Simulation summary

OsP4 (C2221) by GGA-PBEsol -> electron effective mass m* 0.33 mₑ
cubic PtN2 (Pa-3, #205), +1.6% biaxial strain in the (001) plane, other dimensions held by TASK -> calculated minimum vertical band gap 1.671 eV